{"formula": "Cd2 O6 Sn3 Zn1", "sg": "P4mm, no. 99", "case": "at p = 6 GPa", "xc": "rev-vdW-DF2", "a [Å]": 3.958, "c lattice constant [Å]": 11.33, "ρ_calc [g/cm³]": 6.944, "mean NN distance [Å]": 2.170, "shortest Sn nearest-neighbour distance [Å]": 2.206, "maximum distance from Sn to its first-shell neighbors [Å]": 2.332}
{"formula": "Fe4Co4PtNi", "sg": "Amm2", "case": "-1.5% uniaxial strain along [001]", "xc": "GGA-PBEsol", "a [Å]": 3.538, "unit-cell edge length b [Å]": 3.594, "c lattice constant [Å]": 17.60, "ρ_calc [g/cm³]": 10.58, "mean NN distance [Å]": 2.470, "shortest Fe nearest-neighbour distance [Å]": 2.441}